| Compound | System | Method | Remark | ΔE‡ for 10 Å migration from the lowest-energy site [eV] |
|---|---|---|---|---|
| an extra Tl atom in hydrogenated amorphous silicon nitride (SiN:H) with 20% H | charge +1, mean over cells | HSE06 on r2SCAN geometries | not checked against measurements; the glass is a bond-switching model; the guest binds to a flaw of the glass in some cells | 2.63 |
| interstitially incorporated Mg in amorphous TiO2 | q = +2, mean over supercells | r2SCAN | not checked against measurements; a learned potential made the glass | 2.35 |
| an extra Rh atom in amorphous Si3N4 | charge 0, mean over cells | DD-PBE0 on r2SCAN geometries | not checked against measurements; a learned potential made the glass; the guest binds to a flaw of the glass in some cells; a lower path may be missing | 2.97 |
| interstitially incorporated Mo in amorphous Ta2O5 | q = 0, mean over supercells | HSE06 on r2SCAN geometries | not checked against measurements; a learned potential made the glass; charge or spin leaves the guest in some cells; a saddle is unconfirmed; an electronic state is unsure | 2.10 |
| an extra Cu atom in amorphous SiO2 with one OH group to six Si | charge 0, mean over cells | DD-PBE0 on r2SCAN geometries | not checked against measurements; the glass is a bond-switching model; a lower path may be missing | 1.95 |
| an extra Ga atom in amorphous SiOₓ with x = 1.5 | charge +1, mean over cells | r2SCAN+rVV10 on r2SCAN geometries | not checked against measurements; the glass is a bond-switching model | 0.88 |
| extra Ca atom in OSG (SiCOH) with a methyl group on every Si | q = +2, mean over supercells | DD-PBE0 on r2SCAN geometries | not checked against measurements; the glass is a bond-switching model; a saddle is unconfirmed | 1.85 |
| an extra Cu atom in amorphous SiO2 | charge +1, mean over cells | r2SCAN | this method missed its lab check; a learned potential made the glass | 0.75 |
| an extra La atom in amorphous Ga2O3 | charge +3, mean over cells | HSE06 on r2SCAN geometries | not checked against measurements; a learned potential made the glass | 4.55 |
| interstitially incorporated Sb in amorphous Al2O3 | q = +1, mean over supercells | DD-PBE0 on r2SCAN geometries | not checked against measurements; a learned potential made the glass; a lower path may be missing | 4.57 |
| an extra Co atom in hydrogenated amorphous silicon nitride (SiN:H) with 20% H | charge 0, mean over cells | HSE06 on r2SCAN geometries | not checked against measurements; the glass is a bond-switching model | 2.17 |
| extra Mo atom in OSG (SiCOH) with a methyl group on every Si | q = +1, mean over supercells | PBEsol on r2SCAN geometries | not checked against measurements; the glass is a bond-switching model; a saddle is unconfirmed | 1.33 |
| interstitially incorporated Zn in amorphous ZrO2 | q = +2, mean over supercells | HSE06 on r2SCAN geometries | not checked against measurements; a learned potential made the glass | 2.97 |
| silver interstitial in amorphous hydrogenated silicon, 10 at.% hydrogen | q = +1, mean over supercells | DD-PBE0 on r2SCAN geometries | not checked against measurements; a learned potential made the glass | 1.14 |
| interstitial Zn in a-SiCN:H with 39 at.% H | q = 0, mean over supercells | r2SCAN+rVV10 on r2SCAN geometries | not checked against measurements; the glass is a bond-switching model | 2.12 |
| an extra Cu atom in amorphous SnO2 | charge +1, mean over cells | HSE06 on r2SCAN geometries | not checked against measurements; a learned potential made the glass; charge or spin leaves the guest in some cells; an electronic state is unsure; may be too low, as a lower state was found | 1.96 |
| one Ga atom incorporated in the a-SiC:H network with 42% H | q = 0, mean over supercells | HSE06 on r2SCAN geometries | not checked against measurements; the glass is a bond-switching model; charge or spin leaves the guest in some cells | 2.15 |
| interstitially incorporated K in amorphous Y2O3 | q = +1, mean over supercells | DD-PBE0 on r2SCAN geometries | not checked against measurements; a learned potential made the glass | 3.29 |
| excess Rh atom dissolved in fluorosilicate glass (SiOF) at 7% F | q = 0, mean over supercells | HSE06 on r2SCAN geometries | not checked against measurements; the glass is a bond-switching model | 0.75 |
| extra K atom in PSG with P:Si = 1:8 | q = +1, mean over supercells | r2SCAN | not checked against measurements; the glass is a bond-switching model | 1.04 |
| interstitial In in porous organosilicate glass (SiCOH) (methyl:Si ratio 2:3) | q = +1, mean over supercells | r2SCAN | not checked against measurements; the glass is a bond-switching model | 0.42 |
| one Ru atom incorporated in the a-SiC:H network with 42% H | q = 0, mean over supercells | r2SCAN+rVV10 on r2SCAN geometries | not checked against measurements; the glass is a bond-switching model | 3.85 |
| extra Co atom in OSG (SiCOH) with a methyl group on every Si | q = 0, mean over supercells | r2SCAN+rVV10 on r2SCAN geometries | not checked against measurements; the glass is a bond-switching model; charge or spin leaves the guest in some cells; an electronic state is unsure; a lower path may be missing; a saddle is unconfirmed | 1.99 |
| gallium interstitial in amorphous hydrogenated silicon, 10 at.% hydrogen | q = +1, mean over supercells | HSE06 on r2SCAN geometries | not checked against measurements; a learned potential made the glass; a saddle is unconfirmed; an electronic state is unsure; may be too low, as a lower state was found | 2.35 |